* dissociation of gaseous OsO4⁺ into OsO3 and O⁺: ωB97M-V//ωB97X-D3(BJ) (remark: not checked against measurements; the double hybrid and the other functionals disagree) dissociation energy at 0 K 5.45 eV
* the gas-phase dissociation AlMe(NH2)⁺ → AlMe⁺ + NH2: ωB97M-V//ωB97X-D3(BJ) (remark: not checked against measurements) dissociation energy at 0 K 4.34 eV
* the gas-phase dissociation AlMe3(NH3)⁺ → AlMe3 + NH3⁺: ωB97M-V//ωB97X-D3(BJ) (remark: not checked against measurements) dissociation energy at 0 K 3.08 eV
* formation of the SH⁻ fragment ion from gas-phase TiH3(SH)⁻ by neutral loss of TiH3: ωB97M-V//ωB97X-D3(BJ) (remark: not checked against measurements) dissociation energy at 0 K 2.86 eV
* gas-phase dissociation Cu(acac)(SMe2)⁺ → Cu(acac)⁺ + Me2S, acac: acetylacetonato: ωB97M-V//ωB97X-D3(BJ) (remark: not checked against measurements; the double hybrid and the other functionals disagree) dissociation energy at 0 K 2.27 eV
* gas-phase fragmentation of the rearranged RhHCl2⁺ cation to H⁺ and neutral RhCl2: ωB97M-V//ωB97X-D3(BJ) (remark: not checked against measurements) dissociation energy at 0 K 6.92 eV
* dissociation of gas-phase Au(OH)⁻ into Au and OH⁻: ωB97M-V//ωB97X-D3(BJ) (remark: not checked against measurements) dissociation energy at 0 K 2.15 eV
* the gas-phase dissociation IrF⁻ → Ir⁻ + F: ωB97M-V//ωB97X-D3(BJ) (remark: not checked against measurements; unsure, as CCSD(T) disagrees; includes a large, rough spin-orbit shift) dissociation energy at 0 K 4.39 eV